Calculated properties

DFT (PBEsol) run on rhombohedral SnSi4C3Ge2 (R3m), (11-20) face, film 3.5 angstroms in thickness (remark: doubtful: it includes the strain energy of another functional's geometry) finished: surface energy = 0.70 J/m2
SCAN run on hexagonal Na3Sb (P63/mmc), (0001) surface, 9.5 Å film (remark: doubtful: it includes the strain energy of another functional's geometry) finished: surface energy = 0.30 J/m2